DFT results

Compound  Space group  System  Functional  Remark  Result
free-standing (111) slab of polar orthorhombic (Pca21) ZrO2 with 6 cation layers  -  polar axis c, with 1 × (OH⁻ added on the positive face and H⁺ added on the negative face), doped with 2 N for O and 1 O vacancy per 46 Å² cell, dopants in the outermost cation layer at the polarization's positive face  PBEsol on r2SCAN+rVV10 geometries  not checked against measurements; includes a lasting rearrangement of the host; sensitive to the arrangement of H  change on doping in the vacuum-level step (polarization's positive face minus polarization's negative face) -0.24 eV
further Zn atom added to Rh(111) with an existing Zn coverage of 15.9 atoms nm⁻²  -  A = 1.01 nm²  rev-vdW-DF2  this method missed its lab check on clean surfaces  adsorption energy (negative if bound) -0.43 eV; change in adsorption energy from the clean surface (positive if weaker) 1.26 eV
AlN(10-10) with every surface Al capped by one NH2 and every surface N by one H  -  reaction N-AlMeCl* + NH2 → N-AlMe(NH2)* + Cl (ligand's substitution by a radical; following N-H* + AlMe2Cl → N-AlMeCl* + CH4; the grafted Al is bonded to one N and one NH2 of the surface), simulation cell of area 0.93 nm²  rev-vdW-DF2//r2SCAN+rVV10  not checked against measurements  activation barrier (from the adsorbed state) 0.39 eV; transition-state energy (relative to the separated reactants) 0.18 eV; reverse barrier (from the adsorbed products) 0.97 eV; overall barrier (largest rise from any state to a later one, desorption included) 1.50 eV
free-standing (100) slab of tetragonal (P42/nmc) Hf0.5Zr0.5O2 with 8 cation layers  -  Miller indices referred to a 3.6 × 3.6 × 5.2 Å cell, alternating Hf and Zr planes, under -3% biaxial strain, clean surfaces  r2SCAN+rVV10  not checked against measurements; the film left that phase as it relaxed, and what it became depends on the search  effective coordination number in cation layer 1 (counted from the surface, mean of both faces) 5.0; effective coordination number in cation layer 2 (counted from the surface, mean of both faces) 6.6; effective coordination number in cation layer 3 (counted from the surface, mean of both faces) 6.5; effective coordination number in cation layer 4 (counted from the surface, mean of both faces) 6.6
(100)-oriented Si slab with a 2×1 reconstruction and every dimer atom singly terminated by F  -  one impact of a neutral 15 eV Ar atom, impinging along the normal 0.1 Å from the centre of the widest gap in the top atoms, path 1.89 Å from Si at depth 1.2 Å and 0.15 Å from Si at depth 2.5 Å below the top, 0 K substrate  r2SCAN meta-GGA  not checked against measurements; one trajectory, not a mean  lasting energy change (of the relaxed slab and whatever left it, at rest, over the untouched slab and the free projectile) 5.70 eV
tungsten monocarbide (WC)  P-6m2  Cr diffusing by the vacancy mechanism, replacing tungsten, with a tungsten-site vacancy as its partner  optB86b-vdW on r2SCAN geometries  not checked against measurements  solute-vacancy binding energy (positive if they attract) 0.06 eV
gas-phase ion-pair formation e⁻ + YCl2(NEt2) → YCl2⁻ + NEt2⁺ (rearranged) + e⁻  -  -  r2SCAN-D4//ωB97X-D3(BJ)  not checked against measurements  thermochemical threshold energy at 0 K 7.69 eV
amorphous mixed oxide of indium, gallium and zinc in the atomic proportions 3:1:1  -  In atom (with a share of the trapped electrons; neighbours O at 2.17, 2.22, 2.26, 2.29 and 2.34 Å; nearest metal In at 2.86 Å; 1.82 Å from the defect) at an O vacancy with one H 2.8 Å away (charge -1; as H on metal; the missing O was bonded to 3 In; the metals nearest to the vacant site are In at 1.6 Å, In at 1.8 Å, In at 2.3 Å, In at 3.2 Å and Ga at 3.6 Å)  HSE06 ΔSCF on r2SCAN geometries  not checked against measurements; a learned potential made the glass; it may ionize in a larger cell; metals trap two of the electrons, and in HSE06 such forms are almost never as stable as charge +1; without the cell's charged background, about 0.2 eV higher per unit of positive charge  core-level In 3d binding-energy shift (relative to its element's mean in the defect-free film) -0.41 eV